Simulation summary

HSE06 + transition-state theory with r2SCAN prefactors gives a-In-Ga-O (In:Ga = 1:2) containing an H_i defect (independent structural model 1 with 180 atoms) (remark: a learned potential made the glass; the activation energy is too high, to judge by measurements) a log D (base 10, D in cm²/s) for the +1 charge state at 100 °C of -19.1, a log D (base 10, D in cm²/s) for the +1 charge state at 200 °C of -15.5, a log D (base 10, D in cm²/s) for the +1 charge state at 300 °C of -13.1 and a log D (base 10, D in cm²/s) for the +1 charge state at 400 °C of -11.4.
r2SCAN + transition-state theory predicts that interstitial H in amorphous In-Ga-Zn oxide (In:Ga:Zn = 1:1:2) (162-atom sample no. 4) (remark: a learned potential made the glass; the activation energy is too high, to judge by measurements) has a log D (base 10, D in cm²/s) for the +1 charge state at 100 °C of -19.6, a log D (base 10, D in cm²/s) for the +1 charge state at 200 °C of -15.8 and a log D (base 10, D in cm²/s) for the +1 charge state at 300 °C of -13.3.
r2SCAN + transition-state theory predicts that H interstitial in 4:1:1 (In:Sn:Zn) amorphous In-Sn-Zn oxide (average over samples) (remark: a learned potential made the glass; the activation energy is too high, to judge by measurements on In-Ga-Zn oxides) has a log D (base 10, D in cm²/s) for the +1 charge state at 100 °C of -16.9, a log D (base 10, D in cm²/s) for the +1 charge state at 200 °C of -13.6, a log D (base 10, D in cm²/s) for the +1 charge state at 300 °C of -11.5 and a log D (base 10, D in cm²/s) for the +1 charge state at 400 °C of -10.0.
DD-PBE0 + transition-state theory with r2SCAN prefactors gives H_i in amorphous Ga2O3 (average over samples) (remark: a learned potential made the glass; the activation energy is too high, to judge by measurements) a log10 D (cm²/s) at 100 °C, EF at the CBM, with trapping in charge state -1 of -33.0, a log10 D (cm²/s) at 200 °C, EF at the CBM, with trapping in charge state -1 of -26.2, a log10 D (cm²/s) at 300 °C, EF at the CBM, with trapping in charge state -1 of -21.9 and a log10 D (cm²/s) at 400 °C, EF at the CBM, with trapping in charge state -1 of -18.8.
HSE06 + transition-state theory with r2SCAN prefactors predicts that H interstitial in 1:1:1 (In:Sn:Zn) amorphous In-Sn-Zn oxide (average over samples) (remark: a learned potential made the glass; the activation energy is too high, to judge by measurements on In-Ga-Zn oxides) has a log D (base 10, D in cm²/s) for the +1 charge state at 100 °C of -19.3, a log D (base 10, D in cm²/s) for the +1 charge state at 200 °C of -15.6, a log D (base 10, D in cm²/s) for the +1 charge state at 300 °C of -13.2 and a log D (base 10, D in cm²/s) for the +1 charge state at 400 °C of -11.5.
DD-PBE0 + transition-state theory with r2SCAN prefactors predicts that H interstitial in 1:2:1 (In:Ga:Zn) amorphous In-Ga-Zn oxide (independent structural model 5 with 171 atoms) (remark: a learned potential made the glass; the activation energy is too high, to judge by measurements; the highest saddle's energy is only estimated) has a log D (base 10, D in cm²/s) for the +1 charge state at 100 °C of -16.5, a log D (base 10, D in cm²/s) for the +1 charge state at 200 °C of -13.3 and a log D (base 10, D in cm²/s) for the +1 charge state at 400 °C of -9.8.
DD-PBE0 + transition-state theory with r2SCAN prefactors predicts that an O vacancy in amorphous In-Zn oxide (In:Zn = 1:3) (mean over samples) (remark: a learned potential made the glass; not checked against measurements) has a log10 D (cm²/s) at 100 °C, EF at the CBM, with trapping in charge state 0 of -20.5, a log10 D (cm²/s) at 200 °C, EF at the CBM, with trapping in charge state 0 of -16.3, a log10 D (cm²/s) at 300 °C, EF at the CBM, with trapping in charge state 0 of -13.6 and a log10 D (cm²/s) at 400 °C, EF at the CBM, with trapping in charge state 0 of -11.8.
DD-PBE0 + transition-state theory with r2SCAN prefactors gives H_i in amorphous InGaZnO4 (independent structural model 7 with 168 atoms) (remark: a learned potential made the glass; the activation energy is too high, to judge by measurements) a log D (base 10, D in cm²/s) for the +1 charge state at 100 °C of -16.2, a log D (base 10, D in cm²/s) for the +1 charge state at 200 °C of -13.3, a log D (base 10, D in cm²/s) for the +1 charge state at 300 °C of -11.3 and a log D (base 10, D in cm²/s) for the +1 charge state at 400 °C of -10.0.
DD-PBE0 + transition-state theory with r2SCAN prefactors gives oxygen vacancy in 3:2:1 amorphous In-Ga-Zn oxide (In:Ga:Zn cation ratio) (independent structural model 1 with 174 atoms) (remark: a learned potential made the glass; not checked against measurements) a log D (base 10, D in cm²/s) for the +2 charge state at 300 °C of -13.4.
DD-PBE0 + transition-state theory with r2SCAN prefactors gives H interstitial in 3:1:2 (In:Si:Zn) amorphous In-Si-Zn oxide (average over samples) (remark: a learned potential made the glass; the activation energy is too high, to judge by measurements on In-Ga-Zn oxides) a log10 D (cm²/s) at 100 °C, EF at the CBM, with trapping in charge state -1 of -18.6, a log10 D (cm²/s) at 200 °C, EF at the CBM, with trapping in charge state -1 of -14.9, a log10 D (cm²/s) at 300 °C, EF at the CBM, with trapping in charge state -1 of -12.5 and a log10 D (cm²/s) at 400 °C, EF at the CBM, with trapping in charge state -1 of -10.9.
r2SCAN + transition-state theory gives a-In-Sn-O (In:Sn = 5:1) containing an H_i defect (independent structural model 5 with 155 atoms) (remark: a learned potential made the glass; the activation energy is too high, to judge by measurements on In-Ga-Zn oxides) a log D (base 10, D in cm²/s) for the +1 charge state at 100 °C of -19.7, a log D (base 10, D in cm²/s) for the +1 charge state at 200 °C of -16.0, a log D (base 10, D in cm²/s) for the +1 charge state at 300 °C of -13.6 and a log D (base 10, D in cm²/s) for the +1 charge state at 400 °C of -11.9.
DD-PBE0 + transition-state theory with r2SCAN prefactors predicts that H interstitial in 3:1:1 (In:Ga:Zn) amorphous In-Ga-Zn oxide (average over samples) (remark: a learned potential made the glass; the activation energy is too high, to judge by measurements) has a log D (base 10, D in cm²/s) for the +1 charge state at 100 °C of -18.1.
HSE06 + transition-state theory with r2SCAN prefactors predicts that interstitial H in amorphous Sn-Zn oxide (Sn:Zn = 1:1) (155-atom sample no. 4) (remark: a learned potential made the glass; the activation energy is too high, to judge by measurements on In-Ga-Zn oxides) has a log D (base 10, D in cm²/s) for the +1 charge state at 100 °C of -17.9, a log D (base 10, D in cm²/s) for the +1 charge state at 200 °C of -14.5, a log D (base 10, D in cm²/s) for the +1 charge state at 300 °C of -12.3 and a log D (base 10, D in cm²/s) for the +1 charge state at 400 °C of -10.8.
HISS + transition-state theory with r2SCAN prefactors gives H interstitial in 3:1:2 (In:W:Zn) amorphous In-W-Zn oxide (independent structural model 3 with 155 atoms) (remark: a learned potential made the glass; the activation energy is too high, to judge by measurements on In-Ga-Zn oxides) a log10 D (cm²/s) at 100 °C, EF at the CBM, with trapping in charge state -1 of -21.3, a log10 D (cm²/s) at 200 °C, EF at the CBM, with trapping in charge state -1 of -17.0, a log10 D (cm²/s) at 300 °C, EF at the CBM, with trapping in charge state -1 of -14.2 and a log10 D (cm²/s) at 400 °C, EF at the CBM, with trapping in charge state -1 of -12.2.
HISS + transition-state theory with r2SCAN prefactors gives H interstitial in 3:1:2 (In:Hf:Zn) amorphous In-Hf-Zn oxide (independent structural model 6 with 145 atoms) (remark: a learned potential made the glass; the activation energy is too high, to judge by measurements on In-Ga-Zn oxides; corrected for the glass's own relaxation) a log D (base 10, D in cm²/s) for the +1 charge state at 100 °C of -24.3, a log D (base 10, D in cm²/s) for the +1 charge state at 200 °C of -19.4, a log D (base 10, D in cm²/s) for the +1 charge state at 300 °C of -16.2 and a log D (base 10, D in cm²/s) for the +1 charge state at 400 °C of -13.9.
HISS + transition-state theory with r2SCAN prefactors gives a-In-Ga-O (In:Ga = 1:1) containing an H_i defect (independent structural model 5 with 180 atoms) (remark: a learned potential made the glass; the activation energy is too high, to judge by measurements) a log D (base 10, D in cm²/s) for the +1 charge state at 100 °C of -20.5.